{"formula": "4H-SiC(0001) with each outermost Si atom capped by a single OH", "case": "bis(cyclopentadienyl)ruthenium adsorbed, slab cell with a surface area of 0.98 nm²", "xc": "r2SCAN+rVV10", "remark": "not checked against measurements; on the hexagonally stacked one of this polytype's two terraces", "molecular adsorption energy (negative if bound) [eV]": -0.57}